Simulation summary

With RPBE//rev-vdW-DF2, we obtain for the elementary step AlHCl* + * → AlCl* + H* on Ni$_2$Al$_3$(10$\bar{1}$1) with Al termination an activation energy (E$_a$) relative to the adsorbed reactant state of 0.37 eV.

With rev-vdW-DF2, we obtain for the reaction (MeCp)* → cyclo[C(CH2)CHCHCHCH]* + H* on Hf/N-terminated HfN(100) (remark: this method missed its lab check) an activation energy (E$_a$) relative to the adsorbed reactant state of 1.12 eV.